crystal	symmetry	system	functional	E_vac − E_CBM [eV]
BaNb4O11	#182	(10-12) facet, outermost layer O, subsurface O and 2 Nb, from the bulk band edges	HSE06 hybrid DFT	3.30